Calculated properties

CaZnO2 (Pnma), (001) surface, 16.0 Å film | HISS | calculated minimum direct band gap: 4.050 eV
Cr2WTiN2 (P4mm, no. 99), O_N center (next to 1 Cr, 1 Ti and 4 W), substituted fraction x = 1/8 | GGA-PBEsol | ΔE_sub: -0.45 eV
BiSr2RbO5 (100) surface (Immm, no. 71), slab thickness = 6.3 Å | GGA-PBEsol | electron affinity: 3.26 eV
Pd3PtSr2Si4 (C222, no. 21) | HSE | N(E) within ~0.4 eV of EF: 0.381 states/eV per atom